r²SCAN run on an extra F atom in amorphous WSi2, in one cell, at the most stable site, with nearby atoms Si 1.68, Si 2.22, Si 2.74 Å away, without zero-point energy (remark: not checked against measurements; a cell of the glass isn't fully settled; a learned potential made the glass) finished: solution energy at the most stable site (per atom, from F2 gas) = -2.15 eV
PBEsol on rescaled r2SCAN geometries run on one additional C atom incorporated in an amorphous W64B20N16 matrix, in one cell, at the most stable site, with nearby atoms B 1.63, W 2.22, W 2.23, W 2.28, W 2.32, W 2.33, W 2.33 Å away, without zero-point energy (remark: not checked against measurements; a site's energy may be too low, if the glass itself settled; a most stable site has a host atom moved to another place, and a lower one may have been missed; a learned potential made the glass) finished: solution energy at the most stable site (per atom, from diamond) = -0.47 eV